transition-state theory on optB88-vdW//r2SCAN+rVV10 gives the reaction C2H5S* → C2H5* + S* at a full inhibitor layer of diethyl disulfide (bound by Et2S2 → 2 C2H5S*; 2.8 per nm²) on clean (100) surface of TiN (1.78 nm² cell) (remark: r2SCAN+rVV10 missed its lab check on layers' densities and losses; a lower path may exist; with estimated vibrations) a log10 k_fwd (k_fwd in s⁻¹) at 250 °C of -4.4.
rev-vdW-DF2//r2SCAN+rVV10 gives the reaction O-H* + HfCp(NMe2)3 → O-Hf(C5H5)(NMe2)2* + HNMe2 (HfCp(NMe2)3 = (cyclopentadienyl)tris(dimethylamido)hafnium) at a full inhibitor layer of 1,2,4-triazole (bound by triazole + OH* → C2H2N3* + H2O; 4.2 per nm²), less one molecule per cell, on amorphous HfO2 with 6.7 OH per nm² (1.19 nm² cell) (remark: not checked against measurements; a surface atom is drawn up, over an unknown barrier; from a constrained structure, not a true saddle; one patch of a glass that a learned potential made; the top may be a constrained point on the way into the layer) a transition-state level, with the zero of energy at the separated reactants of 0.37 eV and an increase in TS energy caused by the inhibitor, relative to the uninhibited surface, each at its best site of 1.77 eV.
HSE06-D3(BJ)//r2SCAN+rVV10 predicts that the reaction O-H* + MoO2Cl2 → O-MoO2Cl* + HCl at a full inhibitor layer of (dimethylamino)dimethyl(octyl)silane (bound by SiMe2(nOct)(NMe2) + H* → SiC10H23* + C2H7N; 2.8 per nm²) on amorphous SiO2 with 4.1 OH per nm² (1.45 nm² cell) (remark: not checked against measurements; an unconfirmed saddle; one patch of a glass that a learned potential made; the slab has a lower form) has a transition-state level, with the zero of energy at the separated reactants of 1.42 eV and an activation energy Ea referenced to the adsorbed state of 2.22 eV.
optB88-vdW//r2SCAN+rVV10 gives the reaction HfCl4 → HfCl3* + Cl* at a full inhibitor layer of butanethiol (bound by BuSH → C4H9S* + ½ H2; 5.7 per nm²) on Ru(0001)-(2×2)-O (0.25 ML, hcp sites) (1.76 nm² cell) (remark: not checked against measurements; the inhibitors move aside, over an unknown barrier) a reaction energy from the separated reactants to the adsorbed products of 1.65 eV.
transition-state theory on optB88-vdW//r2SCAN+rVV10 gives Hf(NO3)4 adsorbed on a full inhibitor layer of butanethiol (bound by BuSH → C4H9S* + ½ H2; 6.1 per nm²), less one molecule per cell, on clean tungsten (110) surface (1.48 nm² cell) (remark: not checked against measurements; the adsorbed precursor is ionized, so this holds only at about one per cell; the reference layer relaxed to a lower form; with estimated vibrations) an activation energy for molecular desorption from the Arrhenius equation at 250 °C of 1.23 eV, a base-10 logarithm of the rate constant for desorption of the intact molecule in s⁻¹ at 150 °C of 3.0, a base-10 logarithm of the rate constant for desorption of the intact molecule in s⁻¹ at 250 °C of 5.8 and a base-10 logarithm of the rate constant for desorption of the intact molecule in s⁻¹ at 350 °C of 7.7.
r2SCAN+rVV10 gives the reaction [C4H7O2]* + Hf(NMe2)4 → NMe2* + [C4H7O2]Hf(NMe2)3* (Hf(NMe2)4 = tetrakis(dimethylamido)hafnium) at a full inhibitor layer of butanoic acid (bound by nPrCOOH → C4H7O2* + ½ H2; 6.1 per nm²), less one molecule per cell, on clean copper (111) surface (1.48 nm² cell) (remark: not checked against measurements; a product has no bond to the surface, and might desorb) a reaction energy from the separated reactants to the adsorbed products of -0.86 eV.